Calculated properties

* gas-phase reaction SiCl3(CH2CH2CH3) + Si(NH2)3 → SiCl2(CH2CH2CH3) + SiCl(NH2)3, second reactant: a molecular model of a K centre, which is a threefold Si with an unpaired electron; surface modeled: silicon nitride: PBE0-D3(BJ)//ωB97X-D3(BJ) (remark: not checked against measurements) activation enthalpy ΔH‡ at 298 K for the doublet pathway from isolated reactants 22.3 kJ mol⁻¹
* hydrogen-free a-SiOC containing 9 at.% carbon (Si42C10O64 cell), reaction Si-O + H2O → Si-OH + H-O of one molecule with one Si-O bond, at one Si–O–Si bridge of 125° chosen for a low-energy transition state and product, scissile bond 1.68 Å, 3 O and 1 C around the attacked Si, 2 Si around the leaving O: r2SCAN+rVV10 (remark: not checked against measurements; the glass is a bond-switching model) insertion energy of the intact molecule from the gas phase to a site beside the bond in the empty glass -0.55 eV
* on Cu(111), the step Cu(CF3C(O)CC(CF3)O)(a) → Cu(a) + CF3C(O)CC(CF3)O(a): harmonic transition-state theory on RPBE//rev-vdW-DF2 base-10 logarithm of the forward reaction rate constant in s⁻¹ at 200 °C 10.5, base-10 logarithm of the forward reaction rate constant in s⁻¹ at 300 °C 10.8, base-10 logarithm of the forward reaction rate constant in s⁻¹ at 400 °C 11.0, log10 kb (s⁻¹ per site, unit coverages) at 300 °C 11.7
* a-SiO2 with an OH site density of 4.1 sites/nm², reaction [C2H3O2]* + Ru(EtCp)(dmpd) → dmpd* + [C2H3O2]Ru(EtCp) (Ru(EtCp)(dmpd) = (2,4-dimethylpentadienyl)(ethylcyclopentadienyl)ruthenium) at a full inhibitor layer of acetic acid (bound by AcOH + OH* → C2H3O2* + H2O; 3.4 per nm²), less one molecule per cell,, 1.45 nm² periodic slab model: r2SCAN+rVV10 (remark: not checked against measurements; one patch of a glass that a learned potential made; the slab has a lower form) reaction energy to the fully separated products, referenced to the separated reactants 2.09 eV